Calculated properties

Si(100)-(2×1), with one F on each dimer atom, etch step (*Ge)SiF3 + *Ge-F → *Ge + *Ge + SiF4(g) (SiF4 leaving, with a neighbour's F; once the site has reacted with 2 F2; Ge in place of three of the site's Si neighbours), 1.18 nm² cell | HSE06-D3(BJ)//r2SCAN+rVV10 (remark: r2SCAN+rVV10 missed its lab check on barriers) | activation energy E_a 0.62 eV | reverse barrier from the adsorbed products 1.19 eV
amorphous SiO2 with 1.4 free OH per nm², etch step (*O)2SiF2 + HF(g) + HF(g) → (*O)SiF3 + *OH + HF(g) (HF breaking the Si-O back bond, with a second HF as the proton's relay; once the site has reacted with 1 HF), at the Si that starts bonded to F at 1.58, F at 1.58, O at 1.59 and O at 1.60 Å, whose 1.60 Å bond breaks, 1.45 nm² cell | RPBE//r2SCAN+rVV10 (remark: r2SCAN+rVV10 missed its lab check on barriers; a lower adsorbed state, with the proton already passed, may exist; one patch of a glass that a learned potential made; one site of one small amorphous model; the surface is metastable, as it has a lower form) | ΔE‡ relative to the adsorbed reactants 0.84 eV